First-principles data

UNpO₄ (R-3m, no. 166); r²SCAN+U; formation energy -3.73 eV/atom
BaRu₂Sn₂B (P4/mmm, no. 123); r²SCAN; formation energy -0.38 eV/atom
Fr4Pb3Cl10 (I4/mmm); r²SCAN+rVV10; formation energy -1.85 eV/atom
Y8Si3SeS4 (R-3m); r²SCAN; formation energy -1.77 eV/atom
BaMgSn₆ (P4/mmm, no. 123); r²SCAN; formation energy -0.17 eV/atom
Cu3Au12Zn (P4/mmm); r²SCAN; formation energy -0.05 eV/atom
K2Nd2US6 (C2/m); r²SCAN+rVV10; formation energy -2.03 eV/atom
Cs3Rb2NaCl6 (C2/m); r²SCAN+rVV10; formation energy -2.23 eV/atom
Ag3MnCl6 (P21/c); r²SCAN+U; formation energy -0.89 eV/atom
La₃Al₄Si₂ (C2/m, no. 12); r²SCAN; formation energy -0.67 eV/atom
Ca₂In₂S₅ (P-3m1, no. 164); r²SCAN+rVV10; formation energy -1.49 eV/atom
BaLaMg10 (Pmmm); r²SCAN; formation energy -0.08 eV/atom
Au₂MnIn (P2/m, no. 10); r²SCAN; formation energy -0.25 eV/atom
Y₂NiIrZn (Imm2, no. 44); r²SCAN; formation energy -0.65 eV/atom
SrIrO₃ (P-1, no. 2); r²SCAN; formation energy -1.81 eV/atom
Sc₂MgAl (P4/mmm, no. 123); r²SCAN; formation energy -0.28 eV/atom
HfCoNiAl (F-43m, no. 216); r²SCAN; formation energy -0.60 eV/atom
BaRh₂GaP (I4mm, no. 107); r²SCAN; formation energy -0.98 eV/atom
Sr₂Pt₃AgAs₄ (P-4m2, no. 115); r²SCAN; formation energy -0.79 eV/atom
TlCu₂MnCl₈ (P-1, no. 2); r²SCAN+U+rVV10; formation energy -0.94 eV/atom
LaSnS₃ (Pnma, no. 62); r²SCAN; formation energy -1.43 eV/atom
TaPd₆Pt (I4/mmm, no. 139); r²SCAN; formation energy -0.37 eV/atom
Sr₂PuO₄ (Pbam, no. 55); r²SCAN+U; formation energy -3.33 eV/atom
KSrNbSe4 (P21/m); r²SCAN+rVV10; formation energy -1.46 eV/atom